Computed values

We ran PBE+U on Li23Gd6C (Fm-3m) and found that its enthalpy of formation is 0.02 eV per atom.